Computed values

## alpha-cristobalite SiO₂ (101) surface carrying 4.9 × 10¹⁴ single silanols/cm², band of the rock of CH3 bonded to two Al (the lower in wavenumber of 2 such; one mode per cell) at the reacting site after the step O-SiMe3* + Al2Me6 → O-Al2Me5* + SiMe4 (earlier: SiMe3(NMe2) binds at O-H and loses NMe2 as HNMe2), cell area 1.6 nm²
rev-vdW-DF2 results
remark: not checked against measurements; the product may have lower forms
I_IR per cell (E ⊥ surface): 8.6 km/mol

## β-Si3N4(0001) with 6.0 NH2 and 6.0 NH per nm², band of the Si-N stretch of NH bonded to Hf and Si (one mode per cell) at the reacting site after the step N-Hf(NH2)(NMe2)2* + NH3 → N-Hf(NH2)2(NMe2)* + HNMe2 (earlier: Hf(NMe2)4 binds at N-H and loses NMe2 as HNMe2, then NH3 replaces the grafted group's NMe2 with NH2, releasing HNMe2), 1.5 nm² cell
rev-vdW-DF2 results
remark: not checked against measurements; the product may have lower forms
I_IR per cell (E ⊥ surface): 26 km/mol

## slab of Si(001) with an otherwise unterminated 2×1 surface, band of the Si-H stretch of SiH bonded to three Si (one mode per cell) at the reacting site after the step SiH2* → SiH* + H* (bridging neighbouring atoms of two dimers in one row (Si and Ge)), cell area 2.4 nm²
rev-vdW-DF2 results
remark: not checked against measurements; the product may have lower forms
I_IR per cell (E ⊥ surface): 10 km/mol